Compound	System	Theory	Remark	Result
reaction Rh(CH2CHCHCH2)(Cp)* + H* → Rh(CH2CHCHCH2)* + CpH* on Rh(100)	-	RPBE//rev-vdW-DF2	this method puts whole depositions too far uphill; an adsorbate's ring lies on the surface, and has nearly left its metal	reaction energy (each species adsorbed separately) -0.41 eV
amorphous Si:H at 10 at.% H concentration (cell composition H₁₂Si₁₀₈)	reaction Si-Si + HBr → Si-Br + H-Si of one molecule with one Si-Si bond, at one 2.43 Å bond picked for a low product, with the attacked Si bonded to 4 Si, and the leaving Si to 4 Si at angles of 62°, 91° and 119° to the bond	rev-vdW-DF2 on r²SCAN+rVV10 geometries	the same calculation in r2SCAN+rVV10 missed its lab check on reaction energies; a learned potential made the glass; some cells of the glass have a lower form; the molecule falls apart with no barrier	reaction energy (from the free gas and the empty glass, negative if favourable) -1.55 eV
Cl loss from NiCl₂* to give NiCl* and Cl* on the Si-terminated (111) facet of NiSi₂ already carrying 7.8 H adatoms per nm²	1.15 nm² cell	r²SCAN+rVV10//rev-vdW-DF2	this method puts whole depositions too far uphill; the layer rearranges into a higher form than its reference, and a lower one may exist; it may split as it lands; an adsorbed state may be short-lived	reaction energy (each species adsorbed separately) -0.52 eV
uncovered Co(0001) surface	reaction NMe2* + H* → HNMe2 (ligand's removal by adsorbed hydrogen; following HNMe2 → NMe2* + H*), 0.84 nm² cell	rev-vdW-DF2//r²SCAN+rVV10	not checked against measurements	reaction energy (to the separated products) 1.03 eV; reaction energy (to the adsorbed products, before desorption) -0.05 eV; desorption energy of the gaseous product 1.07 eV
the reaction CoCl2* → CoCl* + Cl* on Co/Si-terminated CoSi(100) precovered with 8.5 Cl per nm²	1.17 nm² cell	optB88-vdW//rev-vdW-DF2	this method puts whole depositions too far uphill; the surface itself rearranges; the layer rearranges into a higher form than its reference, and a lower one may exist; an adsorbed state may be short-lived; the products may have a lower form, or attract	reaction energy (each species adsorbed separately) 0.48 eV
the reaction cyclo[CCCH2CH2CH(O)CCH2CH]* → cyclo[CCCH2CH2CH(O)CCHCH]* + H* on Ir(100)	-	r²SCAN+rVV10//rev-vdW-DF2	not checked against measurements	reaction energy (each species adsorbed separately) -0.24 eV
adsorbed CCCHC(C)O splitting into adsorbed CHCC and CCO on the η2-CuAl(001) slab (Al/Cu-terminated, axes b < c < a)	-	rev-vdW-DF2	not checked against measurements; the surface itself rearranges	reaction energy (each species adsorbed separately) 0.82 eV
reaction Si2H6* + Cl* → SiH3SiH2* + HCl* on Si-terminated PtSi(011) (axes b < a < c) precovered with 6.3 Cl per nm²	1.58 nm² cell	rev-vdW-DF2	not checked against measurements; the layer rearranges into a higher form than its reference, and a lower one may exist	reaction energy (each species adsorbed separately) 0.20 eV
bare WO₃(001) in the monoclinic phase	reaction H2 → H* + H* (dissociative adsorption), 1.08 nm² cell	rev-vdW-DF2//r²SCAN+rVV10	not checked against measurements; charge probably enters the slab's conduction band, so it's sensitive to the k-mesh and method	reaction energy (from the separated reactants to the product, at the best site found) -0.41 eV
reaction N2H4* → 2 NH2* on Ru(10-15) precovered with 1.2 dmbd per nm²	1.69 nm² cell, dmbd: 2,3-dimethylbutadiene	RPBE//rev-vdW-DF2	not checked against measurements	reaction energy (each species adsorbed separately) -2.62 eV
(0001) surface of α-Al₂O₃, hydroxylated with 15.3 bridging OH per nm²	reaction OH* + N2H4 → NHNH2* + H2O (surface group's replacement), 1.37 nm² cell	HSE06-D3(BJ)//r²SCAN+rVV10	not checked against measurements; the product isn't quite the equation's	reaction energy (from the separated reactants to the separated products) 2.88 eV; reaction energy (from the separated reactants to the adsorbed products, before desorption) 2.15 eV; desorption energy of the gaseous product 0.73 eV
NH₂/NH-terminated a-Si₃N₄ (4.3 NH₂ nm⁻², 4.3 NH nm⁻²)	etch step (*N)SiF3 + HF(g) + NH3(g) → *NH + NH3(g) + SiF4(g) (HF breaking the last Si-N back bond, with NH3 as the proton's relay; once the site has reacted with 2 HF), at the Si that starts bonded to F at 1.58, F at 1.58, F at 1.58 and N at 1.67 Å, whose 1.67 Å bond breaks, 1.16 nm² cell	r²SCAN+rVV10	not checked against measurements; its edge-sharing tetrahedra may be unusually reactive; one patch of a glass that a learned potential made; one site of one small amorphous model; the surface is metastable, as it has a lower form	reaction energy (from the separated reactants to the separated products) -0.14 eV; reaction energy (from the separated reactants to the adsorbed products, before desorption) -0.93 eV; desorption energy of both gaseous products 0.79 eV